With r2SCAN, we obtain for a La–Sr defect pair (La_Zr–Sr_Hf) in HfO4Zr (Pc) (polar orthorhombic phase, Hf and Zr in alternate (001) planes, charge -1) (remark: such values missed their lab check) an O 1s initial-state CLS (binding-energy scale, perfect-crystal reference) of one atom at a distance of 3.9 Å from the defect centre of -0.16 eV, an average initial-state O 1s core-level shift (CLS, binding-energy scale) from pristine bulk for 2 atoms in the shell 4.1 Å from the defect center, lower in value of the shell's 2 environments of -0.46 eV and an O 1s BE shift vs. defect-free bulk in the initial-state approximation (single atom 4.1 Å from the defect centre, higher-valued of 2 environments at this distance) of -0.38 eV.
Calculations on a C–La defect pair (C_O–La_Zr) in monoclinic O2Zr (P21/c) (charge -1, on the O site with 4 Zr at 2.15 to 2.27 Å) with r2SCAN (remark: such values missed their lab check) yield an oxygen 1s initial-state core-level shift (CLS) in binding energy with respect to the pristine crystal, for the one atom with the lower value among 2 inequivalent types 2.4 Å from the center of the defect of -0.45 eV, an O 1s BE shift vs. defect-free bulk in the initial-state approximation (single atom 2.4 Å from the defect centre, higher-valued of 2 environments at this distance) of -0.25 eV, an O 1s initial-state CLS (binding-energy scale, perfect-crystal reference) of one atom at a distance of 2.7 Å from the defect centre of 1.20 eV, an O 1s initial-state CLS (binding-energy scale, perfect-crystal reference) of one atom at a distance of 2.9 Å from the defect centre of -0.42 eV, an O 1s initial-state CLS (binding-energy scale, perfect-crystal reference) of one atom at a distance of 3.0 Å from the defect centre of -0.44 eV and an O 1s initial-state CLS (binding-energy scale, perfect-crystal reference) of one atom at a distance of 3.1 Å from the defect centre of -0.25 eV.
Calculations on a Hf–Si defect pair (Hf_Al–Si_Al) in rhombohedral perovskite AlLaO3 (charge +2) with r2SCAN (remark: such values missed their lab check) yield an O 1s initial-state CLS (binding-energy scale, perfect-crystal reference) of one atom at a distance of 3.9 Å from the defect centre of 0.66 eV.
With r2SCAN, we obtain for a N–S defect pair (N_O–S_O) in monoclinic Ga2O3 (charge +3, on the O site with 3 Ga at 1.84 to 1.94 Å) (remark: such values missed their lab check) an O 1s initial-state CLS (binding-energy scale, perfect-crystal reference) of one atom at a distance of 2.0 Å from the defect centre of 2.81 eV, an O 1s initial-state CLS (binding-energy scale, perfect-crystal reference) of one atom at a distance of 2.7 Å from the defect centre of 1.13 eV, an O 1s initial-state CLS (binding-energy scale, perfect-crystal reference) of one atom at a distance of 3.3 Å from the defect centre of 1.05 eV, an O 1s initial-state CLS (binding-energy scale, perfect-crystal reference) of one atom at a distance of 3.4 Å from the defect centre of 1.34 eV, an O 1s initial-state CLS (binding-energy scale, perfect-crystal reference) of one atom at a distance of 3.6 Å from the defect centre of 1.59 eV and an O 1s initial-state CLS (binding-energy scale, perfect-crystal reference) of one atom at a distance of 3.8 Å from the defect centre of 0.97 eV.
Calculations on Ir replacing Ti in rutile O2Ti (charge -1) with r2SCAN (remark: such values missed their lab check) yield an initial-state O 1s core-level binding-energy shift relative to the perfect crystal, averaged over 6 atoms 2.0 Å from the defect center of 0.35 eV, an initial-state O 1s core-level binding-energy shift relative to the perfect crystal, averaged over 4 atoms 3.5 Å from the defect center of -0.01 eV and an initial-state O 1s core-level binding-energy shift relative to the perfect crystal, averaged over 3 atoms 3.6 Å from the defect center of -0.02 eV.
Calculations on Si on La's site next to Sr on La's site in hexagonal La2O3 (P-3m1) (charge 0) with r2SCAN (remark: such values missed their lab check) yield an O 1s initial-state CLS (binding-energy scale, perfect-crystal reference) of one atom at a distance of 1.2 Å from the defect centre of 0.49 eV, an O 1s initial-state CLS (binding-energy scale, perfect-crystal reference) of one atom at a distance of 1.7 Å from the defect centre of 0.38 eV, an initial-state O 1s core-level binding-energy shift relative to the perfect crystal, averaged over 2 atoms 2.9 Å from the defect center of 0.49 eV, an initial-state O 1s core-level binding-energy shift relative to the perfect crystal, averaged over 2 atoms 3.0 Å from the defect center of -0.15 eV, an oxygen 1s initial-state core-level shift (CLS) in binding energy with respect to the pristine crystal, for the one atom with the lower value among 2 inequivalent types 3.3 Å from the center of the defect of -0.10 eV and an O 1s BE shift vs. defect-free bulk in the initial-state approximation (single atom 3.3 Å from the defect centre, higher-valued of 2 environments at this distance) of -0.03 eV.
With r2SCAN, we obtain for a Lu–Cu defect pair (Lu_Hf–Cu_i) in m-HfO2 (charge 0) (remark: such values missed their lab check) an O 1s BE shift vs. defect-free bulk in the initial-state approximation (single atom 3.0 Å from the defect centre, higher-valued of 2 environments at this distance) of 0.15 eV, an O 1s initial-state CLS (binding-energy scale, perfect-crystal reference) of one atom at a distance of 3.2 Å from the defect centre of 0.62 eV, an O 1s initial-state CLS (binding-energy scale, perfect-crystal reference) of one atom at a distance of 3.3 Å from the defect centre of -0.10 eV, an O 1s initial-state CLS (binding-energy scale, perfect-crystal reference) of one atom at a distance of 3.4 Å from the defect centre of -0.21 eV and an O 1s initial-state CLS (binding-energy scale, perfect-crystal reference) of one atom at a distance of 3.9 Å from the defect centre of 0.00 eV.